Simulation summary

* Y3Mg3Al2Si (P-6): r²SCAN net magnetization 0.0 μB/atom